Computed values

anatase (TiO2), N_O–Y_Ti complex, charge +1, spin 1/2, about Cs symmetry, nucleus: Y with 5 O at 2.12 to 2.26 Å and 1 N at 2.42 Å, part of the defect, 2.42 Å from the atom with the most spin by DD-PBE0 on HSE06 geometries (remark: the isotropic part lacks core polarization) => isotropic ⁸⁹Y hyperfine coupling a 4.00 MHz, axial ⁸⁹Y hyperfine coupling b (A∥ = a + 2b) -0.54 MHz
reaction MoO2Br2* → MoOBr2* + O* on Si-terminated Mo3Si(110) precovered with 3.7 N(CH3)2 per nm², supercell area of 1.35 nm² by r2SCAN+rVV10//rev-vdW-DF2 (remark: the same calculation in rev-vdW-DF2 missed its lab check on clean surfaces' barriers; the layer rearranges into a higher form than its reference, and a lower one may exist; the search may have missed a lower arrangement of the layer) => activation barrier from the adsorbed reactant 0.65 eV, energy of the transition state relative to the gas-phase reactant -2.54 eV, energy of the transition state less that on the clean surface, both relative to the gas 0.26 eV
rhenium-doped 2H-MoSe2 (P63/mmc) at a doping level of 6.7×10²⁰ atoms/cm³ (4.17% Mo-site substitution), bulk layered host at its undoped r2SCAN+rVV10 lattice constants, regularly spaced neutral dopants, without spin-orbit effects by HSE06 on r2SCAN+rVV10 geometries (remark: not checked against measurements) => energy of the conduction valley at 0.25 of the way from K to H relative to the band edge (undoped host) 0.170 eV, change on doping in the energy of the conduction valley at 0.25 of the way from K to H relative to the band edge -0.040 eV, depth of the valence valley at K below the valence band edge (undoped host) 0.272 eV, change on doping in the depth of the valence valley at K below the valence band edge -0.010 eV
reaction MoCl4* → MoCl3* + Cl* on Si-terminated tetragonal MoSi2(112) precovered with 6.5 CH3 per nm², supercell area of 1.24 nm² by harmonic transition-state theory on RPBE//rev-vdW-DF2 (remark: the surface itself rearranges; the layer rearranges into a higher form than its reference, and a lower one may exist; the layer has a lower arrangement that the search missed; may include a further rebuilding of the surface; may be too fast, as any rise to the separated fragments isn't counted; the reactant is unbound in this method, so this means little) => log10 of the forward rate constant in s⁻¹ (200 °C) 8.1, log10 of the forward rate constant in s⁻¹ (300 °C) 8.9, log10 of the forward rate constant in s⁻¹ (400 °C) 9.5
Al(CH3)3 on I/Mo(321) at an I precoverage of 5.4 atoms/nm², supercell area of 1.11 nm² by RPBE//rev-vdW-DF2 (remark: the same calculation in rev-vdW-DF2 missed its lab check on clean surfaces; the layer rearranges into a higher form than its reference, and a lower one may exist; an adsorbed state may be short-lived) => adsorption energy (negative if bound) 1.36 eV, change in adsorption energy from the clean surface (positive if weaker) 2.65 eV
MgZnO2 (Pmc2₁) with 6.25% In substitution for Zn (1.3×10²¹ cm⁻³), neutral dopants arranged periodically in an ordered alloy, fixed undoped r2SCAN cell, without spin-orbit interaction by LAK on r2SCAN geometries (remark: not checked against measurements) => shift of the valence band edge on doping (aligned at the host's cores) -0.043 eV, spectral weight kept by the valence band edge 94 %, share of the valence band edge on In 0.1 %, shift of the conduction band edge on doping (aligned at the host's cores) -0.222 eV, spectral weight kept by the conduction band edge 96 %, share of the conduction band edge on In 12 %
wurtzite AlN [P63mc], Au on Al's site, charge +1, spin 3/2, about C3v symmetry, nucleus: N with 4 Al at 1.89 to 1.93 Å, 3.07 Å from the atom with the most spin by r2SCAN on HSE06 geometries => quadrupole coupling eQVzz/h of ¹⁴N 0.18 MHz, net spin on the atom (in its Voronoi cell) 0.036 electrons
Si dangling bond with three C back bonds near the interface of SiO2 on 4H-SiC{0001} polar faces, 0.8 Å into the 4H-SiC from interface 1, the Si face, (0001), of 4H-SiC against SiO2, total charge +1, reaction: Si-F → bare Si + F in a nearby bond by r²SCAN (remark: one path at one site in one model; the bonds that change differ from those named; not checked against measurements) => reverse barrier 1.94 eV
Au solute at the fcc Cu Σ5 (001) twist grain boundary, solute on the Cu site 1.1 Å away from the interface plane, boundary area of 0.64 nm² per solute atom by r²SCAN (remark: this method missed its lab check) => segregation energy from a substitutional site in bulk Cu (negative if bound) -0.28 eV
formation of adsorbed cyclopentadiene and H* from cyclo[CH2CH2CHCHCH]* on Rh(100) by rev-vdW-DF2 (remark: not checked against measurements) => reaction energy (each species adsorbed separately) -0.53 eV
MgO, Na_Mg–V_O complex, charge -1, atom: Na with 5 O at 2.22 to 2.24 Å, part of the defect by HSE06 ΔSCF on r2SCAN geometries (remark: such values missed their lab check, which had only other elements) => core-level Na 1s binding-energy shift (relative to Na on Mg's site at charge -1) -0.17 eV
GaAs, K_i defect, minimum-energy geometry along the jump path by GGA-PBEsol (remark: the same calculation in r2SCAN missed its lab check) => isotropic principal value of the elastic dipole (positive if it expands the crystal) (charge +1, Fermi level at the valence band top) 12.9 eV